Simulation summary

We ran LDA on NbMoAs4 (space group P1) and found that its V/N is 17.1 Å³/atom.

We ran r²SCAN on Li4SO (space group P4/mmm, No. 123) and found that its highest phonon frequency at q = 0 for the cell used in the calculation is 663.1 cm-1.

We ran PBE on TiSiC2 (11-20) (space group P3m1, No. 156) (t_film = 6.5 Å) and found that its surface energy σ is 1.86 J/m².

When a two-dimensional (2D) nanosheet of Mo4Se5STe2 is calculated with r²SCAN, the alloy formation energy referenced to the corresponding Mo2S3Te and Mo2Se3Te sheets is 1.558 meV atom⁻¹.

When a (110) surface slab of GaP (t ≈ 10 Å, outermost P atoms replaced with Sb) is calculated with PBE (remark: doubtful), the mean density of states in a window of roughly ±0.2 eV centred on EF is 0.055 states/eV per atom.

When Al substituting for Ge (site 1 of 3) in GeC (space group C2) (1 in 15) is calculated with GFN1-xTB (tight binding), the mean density of states in a window of roughly ±0.4 eV centred on EF is 0.293 states/eV per atom.

We ran r²SCAN+D3(BJ) on a neutral vacancy on the scandium sublattice in AlScN2 (space group Pmmm, No. 47) (biaxial ε∥ = +1.6% in (100) ({110} in cubic indices), 64 atoms/cell) (remark: doubtful) and found that its net magnetic moment of the simulation cell (spin only) is 0.955 μB.

We ran r²SCAN on the (100) surface of CeCo2Si2 (space group I4/mmm) (7.8 Å film) and found that its surface energy σ is 1.92 J/m².

We ran PBE on HgCdCs2Cl6 (space group Fm-3m, No. 225) and found that its highest phonon frequency at q = 0 for the cell used in the calculation is 257.3 cm-1.

We ran PBE on AlGaAs2 (100) (space group Pmn21, No. 31) (t_film = 8.1 Å) and found that its ionization energy is 5.36 eV.

When CdZnTeSe (space group Pmm2, No. 25) is calculated with PBE, the V/N is 29.6 Å³/atom.

When the (11-20) surface of TiHfCN (space group R3m) (9.4 Å film) is calculated with PET-OMAD-S (machine-learned potential), the surface energy σ is 3.34 J/m².

We ran MACE-MPA-0 (machine-learned potential) on FeB-type ZrGe (001) (t_film = 10.8 Å) and found that its surface energy σ is 1.46 J/m².

We ran PBE on Ru2Mg3 (001) (space group P4132, No. 213) (t_film = 6.9 Å) and found that its mean density of states in a window of roughly ±0.2 eV centred on EF is 0.500 states/eV per atom.

We ran PBE+D4 on a sheet of β-GaSe (space group P63/mmc) (1 layer) and found that its electron affinity χ is 3.91 eV. When GaSe (phase not stated) is measured, the electron affinity is 3.35 eV.

We ran HSE06@PBE on Zn2SSe (11-20) (space group R3m, No. 160) (t_film = 3.9 Å) and found that its computed band gap is 3.70 eV.